{"compound": "C2TaTi3Tl2", "space_group": "No. 156", "method": "DFT-HSE06", "N(E) within ~0.2 eV of E_F [states/eV per atom]": 0.260, "polycrystalline shear modulus in the Voigt-Reuss-Hill approximation [GPa]": 106.0, "Hill-averaged Young's modulus [GPa]": 259.4, "elastic tensor component C11 [GPa]": 323.5, "elastic tensor component C12 [GPa]": 79.12, "elastic tensor component C13 [GPa]": 83.17}
{"compound": "ordered In0.75Al0.25P0.5As0.5", "space_group": "No. 156", "method": "MS0", "average volume per atom [Å³/atom]": 25.8}
{"compound": "Ni6PdPt", "space_group": "No. 8", "method": "EAM (force field)", "polycrystalline shear modulus in the Voigt-Reuss-Hill approximation [GPa]": 68.29, "Hill-averaged Young's modulus [GPa]": 183.2, "ν_H": 0.341, "polycrystalline P-wave velocity [km/s]": 4.946, "transverse acoustic velocity v_T in polycrystalline form [km/s]": 2.427, "Θ_D (elastic) [K]": 357.4}
{"compound": "BaCoO6Sc", "space_group": "No. 149", "method": "DFT-PBEsol", "net spin moment [μB per atom]": 0.44}
{"compound": "LiSbSe2", "space_group": "R-3m", "method": "LDA (VWN)", "computed min. direct gap [eV]": 0.531}
{"compound": "CGaTa2", "space_group": "No. 166", "method": "PET-MAD-S 1.6 (machine-learned potential)", "elastic tensor component C44 [GPa]": 51.37, "ν_H": 0.331, "polycrystalline P-wave velocity [km/s]": 4.434, "transverse acoustic velocity v_T in polycrystalline form [km/s]": 2.229, "Θ_D (elastic) [K]": 307.5}
{"compound": "ScIn3S6", "space_group": "R-3", "system": "-1% biaxial strain in the (10-10) plane", "method": "DFT-HSE06", "computed energy band gap [eV]": 2.19}
{"compound": "B-O5Ta2", "space_group": "No. 15", "system": "under uniaxial strain of +2.25% in the [100] direction, other dimensions fixed", "method": "evGW0@r2SCAN", "computed energy band gap [eV]": 4.69, "expt.": "unstrained O5Ta2 (phase not stated): band gap 4.0 eV (approximate)"}